crystal, space group, system, method, result, observed
Cu8 S6 Sn1, Pmn21, spin-unpolarized, r²SCAN, calculated density 4.88 g/cm3; cohesive energy Ec 3.67 eV per atom, -
Rb2 Sb3, Fmmm, -, r²SCAN+rVV10, calculated density 4.29 g/cm3; decomposition energy (negative if stable) 13 meV/atom; cohesive energy Ec 2.46 eV per atom, -
η2-CuAl, -, -, r²SCAN, calculated density 5.49 g/cm3; decomposition energy (negative if stable) -13 meV/atom; cohesive energy Ec 3.98 eV per atom; density of states at the Fermi level 0.19 per eV per atom, density = 5.31 g/cm³ (η)
O6 Tl2 W1, P42/mnm, -, r²SCAN, calculated density 9.51 g/cm3; cohesive energy Ec 4.63 eV per atom, -
As1 Ga2 P1, Pmc21, -, r²SCAN+rVV10, calculated density 4.79 g/cm3; decomposition energy (negative if stable) 16 meV/atom; cohesive energy Ec 3.63 eV per atom, -
Ba2 H1 Hf1 Lu1 O5, Pma2, -, r²SCAN, calculated density 7.75 g/cm3; decomposition energy (negative if stable) 15 meV/atom; cohesive energy Ec 6.28 eV per atom, -
Ge4 Ir1 Ni3, P21/m, -, r²SCAN, calculated density 9.83 g/cm3; decomposition energy (negative if stable) 5 meV/atom; cohesive energy Ec 4.87 eV per atom; density of states at the Fermi level 0.33 per eV per atom, -
Al2 Li1 Rh1, Fm-3m, -, r²SCAN, calculated density 5.06 g/cm3; decomposition energy (negative if stable) -30 meV/atom; cohesive energy Ec 4.29 eV per atom; density of states at the Fermi level 0.35 per eV per atom, -
Ca2 Sn1 Te3, Immm, -, r²SCAN+rVV10, calculated density 4.99 g/cm3; decomposition energy (negative if stable) 27 meV/atom; cohesive energy Ec 3.90 eV per atom, -
Ir2 Sr1, P63/mmc, -, r²SCAN, calculated density 13.79 g/cm3; decomposition energy (negative if stable) 56 meV/atom; cohesive energy Ec 5.67 eV per atom; density of states at the Fermi level 0.74 per eV per atom, -
Ti2TlC MAX phase, -, -, r²SCAN, calculated density 8.49 g/cm3; decomposition energy (negative if stable) -42 meV/atom; cohesive energy Ec 5.44 eV per atom; density of states at the Fermi level 0.28 per eV per atom, density = 8.63 g/cm³ (theoretical density from lattice parameters)
Ag42 Rb5, P-3, -, r²SCAN+rVV10, calculated density 7.17 g/cm3; decomposition energy (negative if stable) 23 meV/atom; cohesive energy Ec 2.90 eV per atom; density of states at the Fermi level 0.27 per eV per atom, -
R8 tin, -, -, GGA-PBEsol, calculated density 6.53 g/cm3; decomposition energy (negative if stable) 70 meV/atom; density of states at the Fermi level 0.21 per eV per atom, "Sn (A5, I41/amd): density = 7.3 g/cm³ (298 K)"
Cu12 Ge6 Pb1 Se24 Zn5, C2, -, HSE, calculated density 5.55 g/cm3, -
ferroelectric perovskite cadmium titanium oxide, Pna21, -, r²SCAN, calculated density 6.27 g/cm3; decomposition energy (negative if stable) 26 meV/atom; cohesive energy Ec 5.38 eV per atom, "CdTiO3 (orthorhombic, Pnma): density = 6.5 g/cm³ (298 K)"
In1 Ta3, P4/nmm, -, r²SCAN, calculated density 14.13 g/cm3; cohesive energy Ec 6.48 eV per atom; density of states at the Fermi level 0.768 per eV per atom, -